First-principles data

At the TASK level, an O vacancy near the interface of Al2O3 on In-terminated InP(001) (0.1 Å into the amorphous Al2O3 from interface 1, the upper cation-terminated (001) face of InP against Al2O3) (remark: one site in one model; a metastable level in HSE06; includes a wider rearrangement of the stack; a lower structure may be missing; the same calculation in HSE06 missed its lab check) shows an E(+2/+1) − E<sub>V</sub>, with E<sub>V</sub> of InP of 0.25 eV.